DFT results

With r2SCAN+D3(BJ)+SOC, we obtain for a neutral Zn antisite on the Ge site (3-fold site) in CaZnGe (P31m) (27-atom cell) a D(E) averaged from about 0.4 eV below to about 0.4 eV above EF of 0.206 states/eV per atom.

With r2SCAN+SOC, we obtain for a neutral Ba-site vacancy in BaCu₂P₂ (P4/nmm) (30-atom cell) a D(E) averaged from about 0.4 eV below to about 0.4 eV above EF of 0.415 states/eV per atom.

Calculations on Zr4CoNi (I422) with HSE06 yield a D(E) averaged from about 0.4 eV below to about 0.4 eV above EF of 0.871 states/eV per atom.

With r2SCAN+rVV10, we obtain for a neutral Li-on-Os antisite in Ba2LiOsO6 (Fm-3m) (40-atom cell) a D(E) averaged from about 0.4 eV below to about 0.4 eV above EF of 0.452 states/eV per atom.